Computed values

A Ge dopant on a Ga site in AgGa2AsSe2 in #119 (site fraction 1/10) was studied in SOGGA (remark: doubtful: it includes the strain energy of another functional's geometry), where its substitution energy E_sub equals 1.3 eV.

A P dopant on a S site (site 2 of 3) in indium sulphide (In2S3) in #55 (site fraction 1/24) was studied in r2SCAN+D3(BJ), where its substitution energy E_sub equals 2.1 eV.

Within SevenNet-0 (machine-learned potential), an As dopant on a P site in Nb4InC2P in #187 (site fraction 1/4) is found to have a substitution energy E_sub of 0.8 eV.

Within DFT-PBEsol, Ti substituting for Sc in Y2ScAlO6 in R-3 (1 in 4) is found to have a substitution energy E_sub of 1.8 eV.

An Al dopant on a Si site in Hf2TiSiO8 in #119 (site fraction 1/4) was studied in hybrid DFT (HSE06) (remark: doubtful: it includes the strain energy of another functional's geometry), where its substitution energy E_sub equals 3.4 eV.

Within SevenNet-0 (machine-learned potential), Pt substituting for Ag in AgGeTaO5 in C2/c (1 in 4) is found to have a substitution energy E_sub of 2.5 eV.

A Zn dopant on a Co site in Mn-Co-Sn compound MnCo2Sn in #225 (site fraction 1/16) was studied in DFT (r2SCAN), where its substitution energy E_sub equals 0.4 eV.

Within MS-PBEl, a Ni dopant on a Co site in V-Ru-Co compound V6RuCo in #200 (site fraction 1/4) (remark: doubtful: it includes the strain energy of another functional's geometry) is found to have a substitution energy E_sub of 0.0 eV.

A Zr dopant on a Ti site (site 3 of 3) in hafnium niobium titanium carbide HfNbTi3C5 in #160 (site fraction 1/12) was studied in DFT-PBEsol, where its substitution energy E_sub equals 0.3 eV.

Within r2SCAN+SOC, a P dopant on a C site (site 1 of 3) in tantalum niobium carbide Ta4Nb2C3 in #156 (site fraction 1/12) (remark: doubtful: it includes the strain energy of another functional's geometry) is found to have a substitution energy E_sub of 2.2 eV.

Within DFT (r2SCAN), Zr substituting for Ti in Nb3TiC2Ge2 in P3m1 (1 in 4) is found to have a substitution energy E_sub of 0.0 eV.

Within DFT-PBEsol, Bi substituting for Sb (site 1 of 3) in In5GaP3Sb3 in P3m1 (1 in 9) is found to have a substitution energy E_sub of 0.4 eV.

An I dopant on a Te site (site 3 of 3) in Sc5GeTe5 in #2 (site fraction 1/15) was studied in DFT-PBEsol, where its substitution energy E_sub equals 0.2 eV.

A Cr dopant on a Ti site in Cu3Au-type TiIr3 (site fraction 1/8) was studied in optB88-vdW (remark: doubtful: it includes the strain energy of another functional's geometry), where its substitution energy E_sub equals 2.1 eV.

An As dopant on a P site in Nb5B2P in #69 (site fraction 1/4) was studied in PET-OMat-S (machine-learned potential), where its substitution energy E_sub equals 0.9 eV.

Within DFT-PBEsol, In substituting for Fe in Heusler FeCo2Ge in Fm-3m (1 in 8) is found to have a substitution energy E_sub of 1.3 eV.

Sn substituting for Sb (5-fold site) in Sr2Rh4BiSb3 in C222 (1 in 9) was studied in PET-MAD-S 1.6 (machine-learned potential), where its substitution energy E_sub equals 0.2 eV.

An Au dopant on a Pd site in Sr-Pd-Al compound SrPd4Al8 in #12 (site fraction 1/8) was studied in optB88-vdW (remark: doubtful: it includes the strain energy of another functional's geometry), where its substitution energy E_sub equals 0.7 eV.

Within DFT (LDA), an Au dopant on a Cu site in Nb-Ni-Cu compound Nb2Ni9Cu in #123 (site fraction 1/4) (remark: doubtful: it includes the strain energy of another functional's geometry) is found to have a substitution energy E_sub of 0.2 eV.

Within BEEF-vdW, a Pb dopant on an In site (site 1 of 2) in scandium indium aluminum nitride Sc2In3AlN6 in #10 (site fraction 1/6) is found to have a substitution energy E_sub of 2.0 eV.

A Rb dopant on a K site in rhombohedral potassium niobium oxide (site fraction 1/7) was studied in DFT (r2SCAN), where its substitution energy E_sub equals 0.4 eV.

Within PET-MAD-S 1.6 (machine-learned potential), Ga substituting for Al (6-fold site) in Pt2Al3 in P-3m1 (1 in 27) is found to have a substitution energy E_sub of 0.8 eV.

Within DFT-PBEsol, a W dopant on a Ti site in titanium iridium silicide TiIrSi in #157 (site fraction 1/9) is found to have a substitution energy E_sub of 1.9 eV.

Within r2SCAN+D3(BJ), a Ca dopant on a Cu site in copper(II) metasilicate (CuSiO3) in #51 (site fraction 1/8) (remark: not the ground state) is found to have a substitution energy E_sub of -5.0 eV.

Within SG4, Hg substituting for Au in Pd2AuZn in P4/mmm (1 in 8) is found to have a substitution energy E_sub of -0.4 eV.

Within DFT-PBEsol, P substituting for S (next to 3 W) in a sheet of TaW2SnS8 (1 in 32) is found to have a substitution energy E_sub of 1.6 eV.

A Pb dopant on a Sc site in calcium scandium copper sulfide CaScCuS3 in #63 (site fraction 1/6) was studied in DFT-PBEsol, where its substitution energy E_sub equals 5.1 eV.

A Sr dopant on a Nb site in β-niobium subcarbide (site fraction 1/18) was studied in DFT-PBEsol, where its substitution energy E_sub equals 4.7 eV.

Within r2SCAN+rVV10, a Cd dopant on a Bi site (site 2 of 2) in Ge2Bi2Te5 in #160 (site fraction 1/8) is found to have a substitution energy E_sub of -0.3 eV.

Within DFT (r2SCAN), Cu substituting for Cr in Cr2Ir in Fd-3m (1 in 16) is found to have a substitution energy E_sub of 1.0 eV.

Within DFT (r2SCAN), a Si dopant on a Ge site in K2Cu2GeS4 in #13 (site fraction 1/4) is found to have a substitution energy E_sub of -1.1 eV.

Within hybrid DFT (HSE06), a Re dopant on a W site (6-fold site) in pentatungsten trisilicide (W5Si3) in #15 (site fraction 1/20) is found to have a substitution energy E_sub of 0.0 eV.